Computed values

At the hybrid DFT (HSE06) level, CuTi2As3 (space group P-4m2) shows an average DOS within approximately ±0.2 eV of the Fermi level of 0.311 states/eV per atom. At the OFR2 level, ScGeSe3 (space group Cmc2_1) (+1% equibiaxial strain in (010), other strain components zero) shows an average DOS within approximately ±0.2 eV of the Fermi level of 0.266 states/eV per atom. At the TM level, Mg2Ru2P (space group P4/mbm) shows an average DOS within approximately ±0.2 eV of the Fermi level of 0.332 states/eV per atom. According to HSE03, Ti2CuAg3 (space group P-6m2) ((11-20) biaxial strain, ε = +1.5%) has an average DOS within approximately ±0.2 eV of the Fermi level of 0.641 states/eV per atom, an energy difference ΔE with respect to the unstrained lattice of 4.116 meV/atom and a direction-averaged in-plane stress σ_ip (positive for tension) of 2.546 GPa.